{"formula": "Fe", "sg": "Im3̄m", "case": "N interstitial defect (Nᵢ), ferromagnetic, under 1 bar of N2, if no compound forms", "xc": "r2SCAN on rescaled RPBE geometries", "remark": "the same calculation in RPBE missed its lab check on heats of solution; this functional tends to overestimate metals' moments", "log₁₀ solubility of N (N/host atomic ratio) at 800 °C": -2.4}
{"formula": "NiSi", "sg": "Pnma", "case": "N interstitial defect (Nᵢ), under 1 bar each of NH3 and H2, if no compound forms", "xc": "RPBE on rescaled r2SCAN geometries", "remark": "not checked against measurements", "log₁₀ solubility of N (N/host atomic ratio) at 100 °C": -36.3, "log₁₀ solubility of N (N/host atomic ratio) at 400 °C": -19.8, "log₁₀ solubility of N (N/host atomic ratio) at 800 °C": -11.9}
{"formula": "Zr", "sg": "P6₃/mmc", "case": "vacancy-trapped nitrogen, vacancies in equilibrium, under 1 bar each of NH3 and H2, if no compound forms", "xc": "r2SCAN+rVV10 on rescaled r2SCAN geometries", "remark": "not checked against measurements; a site further from the vacancy may bind it more; beyond the dilute limit, so only a formal value", "log₁₀ solubility of N (N/host atomic ratio) at 100 °C": 11.4, "log₁₀ solubility of N (N/host atomic ratio) at 400 °C": 7.3, "log₁₀ solubility of N (N/host atomic ratio) at 800 °C": 5.6}
{"formula": "OsAl", "sg": "Pm3̄m", "case": "N interstitial defect (Nᵢ), under 1 bar each of NH3 and H2, if no compound forms", "xc": "RPBE on rescaled r2SCAN geometries", "remark": "not checked against measurements", "log₁₀ solubility of N (N/host atomic ratio) at 100 °C": -26.6, "log₁₀ solubility of N (N/host atomic ratio) at 400 °C": -14.2, "log₁₀ solubility of N (N/host atomic ratio) at 800 °C": -8.2}